First-principles data

formula & system & theory & result \\
\hline
reaction Al(CH3CH(CH2)CH3)* + H* → Al* + CH3CH(CH3)CH3* on Al-terminated D023-ZrAl3(110) & - & rev-vdW-DF2 & d$_{TS}$(Al-C), breaking bond 2.23 Å; carbon-hydrogen distance in the activated complex (bond being formed) 1.46 Å; ν$_{imag}$ of the transition state (magnitude, slab frozen) 1340 cm^-1; q$_{Bader}$(ads) at the TS -0.24 e; zero-point energy correction to the forward activation energy -0.02 eV \\
reaction Al(CH3CH(CH2)CH3)(dmap)* → Al(dmap)* + CH3CH(CH2)CH3* on Al-terminated Ni2Al3(10-11) & dmap: 1-dimethylamino-2-propoxide & rev-vdW-DF2 & d$_{TS}$(Al-C), breaking bond 2.44 Å; ν$_{imag}$ of the transition state (magnitude, slab frozen) 132 cm^-1; q$_{Bader}$(ads) at the TS -0.85 e; zero-point energy correction to the forward activation energy -0.03 eV \\